## SrAgIn (101̄0) surface [P6̄2m], 20.2 Å slab
hybrid DFT (HSE06) results
WF: 2.6 eV